According to HSE, a Zr substitutional in cubic diamond (carbon) (charge -1, spin 1/2, about D2d symmetry, nucleus: C with 3 C at 1.48 to 1.49 Å and 1 Zr at 1.93 Å, 1.93 Å from the atom with the most spin, mean of 4 alike) has a principal ¹³C hyperfine value (smallest in size) of -8.58 MHz, a principal ¹³C hyperfine value (middle in size) of -9.16 MHz, a principal ¹³C hyperfine value (largest in size) of -10.5 MHz and a core-polarization part of the isotropic ¹³C hyperfine coupling of 1.92 MHz.